DFT results

trigonal SnGe₆Si (#156)
functional: PBE
density of states within about 0.4 eV of the Fermi level: 0.073 states/eV per atom